Calculated properties

Crystal, Symmetry, Case, Functional, Volume [Å³/atom]
ordered PtS₀.₂₅SeTe₀.₇₅, Cm, (001)-plane biaxial strain: +2.4%, r2SCAN+D3(BJ), 23.1
Ga₅BAs₆, P3m1, (10-10)-plane biaxial strain: +3%, SevenNet-l3i5 (machine-learned potential), 22.8
FePtPdNi, Pmm2, (001)-plane biaxial strain: +1.2%, DFT-PBE, 13.8
KMgP, P4/nmm, -, DFT-PBE, 25.4